Simulation summary

| Formula | Symmetry | System | Functional | Remark | Result |
|---|---|---|---|---|---|
| Ba3Al2F12 (barium aluminum fluoride) | No. 58 | O_F, Wyckoff 4f, x = 0, y = 0.5, z = 0.37 | r²SCAN with HSE06 band edges | - | photoluminescence linewidth at 300 K for recombination of a conduction-band electron with the defect in charge state 0 0.92 eV |
| IrSbP | No. 14 | O_P | r²SCAN with HSE06 band edges | further charges may be stable | photoluminescence linewidth at 300 K for recombination of a conduction-band electron with the defect in charge state +1 0.27 eV |
| δ-GeS2 | I41/acd | Cl on S's site, site 16d at 0 0.25 0.01 | r²SCAN+rVV10 with HSE06 band edges | - | emission FWHM at 300 K for hole capture in charge state 0 0.54 eV |
| β-Li3PO4 | No. 31 | Cu_Li, 2a position with (x, y, z) = (0, 0.16, 0) | r²SCAN with HSE06 band edges | further charges may be stable | photoluminescence linewidth at 300 K for recombination of a conduction-band electron with the defect in charge state +1 0.74 eV |